Relaxed structures from a DFT study of the aqueous oxidation of the Ge-Si bond of Ge(SiH3)(OH)F-SiH3 (a cluster model of SiGe) by HO2⁻; 3 further explicit waters, multistep oxidation

They can include metastable forms and fragments. Learned potentials proposed many of the starting structures.

The reactants' complex (1 F, 1 Ge, 14 H, 6 O and 2 Si atoms, charge -1, singlet), relaxed in B3LYP-D4 in a continuum of water:
24
pbc="F F F"
O -0.454 -0.044 0.657
Ge 1.102 -0.814 0.911
F 1.132 -1.19 2.712
Si 1.201 -3.018 -0.065
Si 2.923 0.751 0.688
O -2.002 -1.096 -1.086
O -1.258 -0.879 -2.308
O -2.011 0.529 2.741
O -1.615 1.784 -2.635
O -0.395 2.382 -0.297
H -1.377 -0.705 -0.368
H 2.4 -3.736 0.438
H -0.021 -3.773 0.312
H 1.282 -2.911 -1.543
H 3.015 1.208 -0.722
H 2.673 1.917 1.572
H 4.204 0.104 1.075
H -1.421 0.086 -2.492
H -1.422 0.297 1.965
H -2.902 0.583 2.365
H -2.551 2.031 -2.587
H -1.221 2.088 -1.774
H -0.407 1.458 0.117
H -0.874 2.949 0.325

The products' complex (1 F, 1 Ge, 14 H, 6 O and 2 Si atoms, charge -1, singlet), relaxed in B3LYP-D4 in a continuum of water:
24
pbc="F F F"
O -0.2 -1.302 -0.576
Ge 0.604 0.348 -0.08
F 1.515 2.03 0.591
Si -0.213 1.736 -1.838
Si 0.35 -2.841 -0.456
O -0.21 0.288 1.555
O -2.975 0.565 1.128
O -2.842 -1.059 -1.172
O 2.253 -0.414 -0.079
O 2.94 1.775 2.833
H 0.084 1.052 2.076
H 0.952 2.321 -2.547
H -1.026 2.824 -1.241
H -1.041 0.97 -2.801
H 1.418 -3.137 -1.447
H 0.88 -3.148 0.899
H -0.79 -3.756 -0.726
H -3.052 0.041 0.301
H -2.909 -0.593 -2.018
H -2.02 0.492 1.348
H 2.911 0.248 0.185
H -1.869 -1.161 -1.015
H 2.414 1.875 2.004
H 2.826 0.844 3.076

An intermediate (1 F, 1 Ge, 14 H, 6 O and 2 Si atoms, charge -1, singlet), relaxed in B3LYP-D4 in a continuum of water:
24
pbc="F F F"
O -0.472 1.461 -0.25
Ge -0.695 -0.247 -0.96
F -2.346 0.471 -1.788
Si -2.065 -1.696 0.376
Si 0.291 -0.564 -3.126
O 2.158 -0.39 -0.596
O 0.928 -0.852 0.027
O 2.041 2.172 0.36
O -0.813 1.354 2.535
O 1.2 -0.598 2.675
H -1.121 2.051 -0.666
H -2.71 -2.702 -0.508
H -1.301 -2.417 1.428
H -3.131 -0.89 1.026
H -0.779 -0.812 -4.127
H 1.22 -1.723 -3.15
H 1.028 0.659 -3.54
H -0.763 1.457 1.559
H 2.105 2.192 1.327
H 1.075 2.049 0.17
H 2.25 0.53 -0.236
H -0.137 0.665 2.716
H 1.117 -0.728 1.689
H 0.92 -1.441 3.061

An intermediate (1 F, 1 Ge, 14 H, 6 O and 2 Si atoms, charge -1, singlet), relaxed in B3LYP-D4 in a continuum of water:
24
pbc="F F F"
O -1.426 1.898 -1.275
Ge -0.052 0.707 -1.676
F 1.32 1.632 -0.706
Si 0.527 1.686 -3.857
Si -0.121 -1.784 -0.5
O -0.175 -3.428 0.187
O 0.112 -3.384 1.615
O 1.452 -1.197 2.865
O -2.055 1.407 1.469
O 0.639 1.297 1.923
H -1.759 1.713 -0.37
H -0.453 1.307 -4.918
H 1.862 1.211 -4.326
H 0.581 3.178 -3.827
H 1.286 -1.448 -0.181
H -1.166 -1.16 0.344
H -0.46 -2.319 -1.84
H -0.773 -3.473 2.013
H 0.989 -1.944 2.43
H 1.223 -1.276 3.803
H -2.374 2.213 1.9
H -1.09 1.361 1.697
H 0.983 1.403 1.01
H 0.93 0.403 2.219

An intermediate (1 F, 1 Ge, 14 H, 6 O and 2 Si atoms, charge -1, singlet), relaxed in B3LYP-D4 in a continuum of water:
24
pbc="F F F"
O 2.556 -0.105 0.95
Ge 2.716 0.494 -0.871
F 1.644 -0.983 -1.603
Si 0.708 1.988 -0.635
Si -0.523 0.271 2.937
O -2.45 0.08 -1.685
O -2.748 -0.988 -0.769
O -0.32 -0.545 -3.478
O -0.405 -2.058 -0.188
O 0.402 -0.836 2.135
H 0.429 -0.7 -2.867
H -0.516 1.366 -0.034
H 0.264 2.543 -1.951
H 1 3.183 0.219
H -0.7 -0.163 4.347
H -1.862 0.363 2.305
H 0.126 1.606 2.917
H -1.843 -1.397 -0.589
H 0.321 -1.707 -0.75
H -1.069 -0.346 -2.882
H 3.329 -0.633 1.2
H -2.135 0.798 -1.102
H -0.195 -1.692 0.703
H 1.272 -0.538 1.693

An intermediate (1 F, 1 Ge, 14 H, 6 O and 2 Si atoms, charge -1, singlet), relaxed in B3LYP-D4 in a continuum of water:
24
pbc="F F F"
O -1.151 1.534 -0.815
Ge -1.955 2.351 0.738
F -2.419 0.654 1.559
Si 0.205 2.455 2.012
Si 2.91 0.104 -0.101
O 1.334 -0.469 -0.319
O 0.833 0.12 -1.55
O -2.028 -2.983 -0.737
O -0.83 -1.465 1.18
O -0.338 -2.132 -2.807
H 0.082 -1.343 -2.407
H 0.966 1.176 2.153
H 1.176 3.45 1.454
H -0.056 2.915 3.413
H 3.317 -0.536 1.168
H 2.912 1.579 -0.01
H 3.753 -0.342 -1.233
H -0.05 -1.107 0.709
H -1.639 -2.43 -0.009
H -1.783 1.54 -1.549
H -2.923 -2.634 -0.864
H -1.406 -0.681 1.339
H 0.045 0.696 -1.213
H -0.956 -2.452 -2.112

An intermediate (1 F, 1 Ge, 14 H, 6 O and 2 Si atoms, charge -1, singlet), relaxed in B3LYP-D4 in a continuum of water:
24
pbc="F F F"
O 0.64 -0.981 -0.485
Ge -0.235 0.601 -0.161
F -2.159 -0.709 0.205
Si -1.662 1.18 -1.987
Si -0.723 0.942 2.149
O -1.091 -2.895 -1.686
O -2.358 -2.864 -0.998
O 2.338 -1.466 1.651
O 1.29 1.701 -0.324
O 3.223 1.213 1.506
H 0.037 -1.667 -0.841
H -1.997 -0.045 -2.756
H -1.001 2.144 -2.91
H -2.909 1.806 -1.48
H 0.288 1.818 2.802
H -0.745 -0.36 2.86
H -2.049 1.598 2.28
H -2.303 -1.975 -0.485
H 2.724 -0.563 1.682
H 1.713 -1.411 0.892
H 1.637 1.723 -1.23
H 2.556 1.429 0.8
H -1.298 -2.493 -2.55
H 4.084 1.276 1.066
